First-principles data

Ru(0001), with a quarter layer of O in hcp hollows (2×2), Si atom (in ISi; bonded to I, and to O and Ru of the surface) of reacted SiI4 (split into ISi (on O and Ru) and 3 × I (on Ru)), coverage 0.99 per nm² / r2SCAN+rVV10 (remark: other products may be lower) / bond length Si-I 2.48 Å / bond length Si-O (to the surface) 1.60 Å / bond length Si-Ru (to the surface) 2.31 Å / height above the adsorbate-free surface's top heavy atom 0.8 Å